Computed values

According to DFT-PBEsol, AgHfBi2Te4 in P2/m (at 2 GPa) has an electronic density of states near the Fermi level (within about 0.2 eV) of 0.814 states/eV per atom.
At the r2SCAN+rVV10 level, Rh₇Ag in Fm-3m, No. 225 shows an electronic density of states near the Fermi level (within about 0.2 eV) of 1.434 states/eV per atom.
At the DFT (LDA) level, SrCoSb in P6₃/mmc, No. 194 (remark: doubtful) shows an electronic density of states near the Fermi level (within about 0.2 eV) of 1.106 states/eV per atom.
According to optB88-vdW, Hf3TaBi2As2 in P3m1 has an electronic density of states near the Fermi level (within about 0.2 eV) of 0.376 states/eV per atom.
According to HISS, CuNi₃Sn₃ in Cm, No. 8 has an electronic density of states near the Fermi level (within about 0.2 eV) of 0.317 states/eV per atom.
According to DFT (r2SCAN), WAg₂Ni₂ in C2/m, No. 12 (-1% biaxial strain in the (001) plane) has an electronic density of states near the Fermi level (within about 0.2 eV) of 0.387 states/eV per atom.
At the WC level, Fe₆PtPd in Fm-3m, No. 225 (+1.5% uniaxial strain along [001]) shows an electronic density of states near the Fermi level (within about 0.2 eV) of 1.049 states/eV per atom, a near-EF spin polarization of -67.20 %, a max. atomic spin moment ms of 2.702 μ_B, a strain energy of 0.506 meV per atom and a uniaxial normal stress (compression negative) of 0.878 GPa.
At the DFT (LDA) level, FeRhNi₂ in P4/mmm, No. 123 shows an electronic density of states near the Fermi level (within about 0.2 eV) of 0.933 states/eV per atom, an average electron speed at the Fermi level of 2.934 10⁵ m/s, a near-EF spin polarization of -11.79 % and a max. atomic spin moment ms of 2.777 μ_B.
At the r2SCAN+SOC level, BaCrS₂ in P4/nmm, No. 129 (-1.5% biaxial strain in the (001) plane) shows an electronic density of states near the Fermi level (within about 0.2 eV) of 0.116 states/eV per atom, a max. atomic spin moment ms of 3.609 μ_B and a largest magnitude of the atomic orbital moment μL of 0.018 μ_B.
According to DFT (r2SCAN), CaIrAu in Imma, No. 74 has an electronic density of states near the Fermi level (within about 0.2 eV) of 0.741 states/eV per atom.
According to PBEsol+D3(BJ), B2 LuZn in Pm-3m, No. 221 has an electronic density of states near the Fermi level (within about 0.2 eV) of 0.865 states/eV per atom and an average electron speed at the Fermi level of 3.901 10⁵ m/s.
According to DFT (r2SCAN), ZrPt3Ge4 in Pm has an electronic density of states near the Fermi level (within about 0.2 eV) of 0.503 states/eV per atom.
At the BLYP level, Sn2CdHgTe4 in P2/m shows an electronic density of states near the Fermi level (within about 0.2 eV) of 0.240 states/eV per atom.
At the WC level, CoPtNi in P3m1, No. 156 (+3% biaxial strain in the (11-20) plane) shows an electronic density of states near the Fermi level (within about 0.2 eV) of 1.221 states/eV per atom, an average electron speed at the Fermi level of 3.166 10⁵ m/s, a near-EF spin polarization of -70.42 % and a max. atomic spin moment ms of 1.889 μ_B.
According to DFT (r2SCAN), YPd₂Sn₂ in I4/mmm, No. 139 has an electronic density of states near the Fermi level (within about 0.2 eV) of 0.490 states/eV per atom.
At the rMS-RPBEl level, FeCo2In in P4/mmm shows an electronic density of states near the Fermi level (within about 0.2 eV) of 0.499 states/eV per atom, an average electron speed at the Fermi level of 3.601 10⁵ m/s, a near-EF spin polarization of -20.64 % and a max. atomic spin moment ms of 2.908 μ_B.
At the DFT-PBEsol level, Pd₂Ga in C2/m, No. 12 shows an electronic density of states near the Fermi level (within about 0.2 eV) of 0.279 states/eV per atom, a G_VRH of 49.39 GPa, a Hill-averaged Young's modulus of 135.4 GPa, a Poisson's ratio (Voigt–Reuss–Hill average) of 0.370, a longitudinal wave speed cL in a polycrystal of 4.700 km s⁻¹ and a shear sound speed (polycrystalline) of 2.133 km s⁻¹.
At the DFT-PBEsol level, Y₂Sc₂O in P4/mmm, No. 123 (at 4 GPa) shows an electronic density of states near the Fermi level (within about 0.2 eV) of 1.016 states/eV per atom.
At the DFT (r2SCAN) level, TaNbCo4Mo2 in P-4m2 (on the lattice of TaNbW4Mo2) shows an electronic density of states near the Fermi level (within about 0.2 eV) of 0.613 states/eV per atom, a near-EF spin polarization of -46.32 % and a max. atomic spin moment ms of 2.181 μ_B.
At the MS1 level, NbV2As in Cmcm (on the lattice of NbV2P) shows an electronic density of states near the Fermi level (within about 0.2 eV) of 0.549 states/eV per atom.
According to DFT (r2SCAN), Rh₂NiAl₄ in R-3m, No. 166 (-4.5% biaxial strain in the (0001) plane) has an electronic density of states near the Fermi level (within about 0.2 eV) of 0.245 states/eV per atom, a strain energy of 58.73 meV per atom and a half-trace of the in-plane stress tensor (compression negative) of -14.85 GPa.
According to mBEEF, FeCoSe₃ in Cmc2₁, No. 36 (remark: doubtful) has an electronic density of states near the Fermi level (within about 0.2 eV) of 0.350 states/eV per atom.
According to GAM, MoCr₅AlGa in Pmm2, No. 25 has an electronic density of states near the Fermi level (within about 0.2 eV) of 0.687 states/eV per atom.
At the DFT (LDA) level, ZrFe2In in P4/mmm shows an electronic density of states near the Fermi level (within about 0.2 eV) of 1.129 states/eV per atom, an average electron speed at the Fermi level of 1.752 10⁵ m/s, a near-EF spin polarization of -72.22 %, a G_VRH of 79.60 GPa, a Hill-averaged Young's modulus of 208.0 GPa and a second-order elastic constant C11 of 277.4 GPa.
At the hybrid DFT (HSE06) level, MnCoPt2Ni2 in P2/m shows an electronic density of states near the Fermi level (within about 0.2 eV) of 0.184 states/eV per atom, a near-EF spin polarization of -0.19 % and a max. atomic spin moment ms of 4.096 μ_B.
According to DFT-PBEsol, SrTaO2 in C2/m (on the lattice of CaTaO2) (remark: doubtful: it relaxed to a cell whose proportions differ from the given one's by over 8%) has an electronic density of states near the Fermi level (within about 0.2 eV) of 0.383 states/eV per atom and an average electron speed at the Fermi level of 6.572 10⁵ m/s.
According to hybrid DFT (HSE06), MgTaCo6 in P4/mmm has an electronic density of states near the Fermi level (within about 0.2 eV) of 0.429 states/eV per atom, a near-EF spin polarization of 39.64 % and a max. atomic spin moment ms of 1.604 μ_B.
According to DFT (LDA), PdGeSi in P4/nmm, No. 129 has an electronic density of states near the Fermi level (within about 0.2 eV) of 0.335 states/eV per atom.
According to DFT-PBEsol, Rb₂MnH₄ in I4/mmm, No. 139 (on the lattice of Rb2MgH4) has an electronic density of states near the Fermi level (within about 0.2 eV) of 0.336 states/eV per atom, a near-EF spin polarization of -32.63 % and a max. atomic spin moment ms of 3.664 μ_B.
According to MGGAC, Nd₂MnIr₄As₃ in P-4m2, No. 115 has an electronic density of states near the Fermi level (within about 0.2 eV) of 0.451 states/eV per atom, a near-EF spin polarization of 0.63 % and a max. atomic spin moment ms of 3.678 μ_B.
According to LAK, WMoGeSi3 in P4mm (+2.25% biaxial strain in the (001) plane, other dimensions held) has an electronic density of states near the Fermi level (within about 0.2 eV) of 0.073 states/eV per atom.
At the rev-vdW-DF2 level, NiAgBr6 in C2/m shows an electronic density of states near the Fermi level (within about 0.2 eV) of 0.640 states/eV per atom.